{"formula": "InAl₃As₄", "sg": "P-43m", "case": "Hᵢ center, ordered alloy", "xc": "DFT-r2SCAN", "Bader charge of the H atom (defect charge +1) [e]": -0.31, "Bader charge of the H atom (defect charge -1) [e]": -0.82}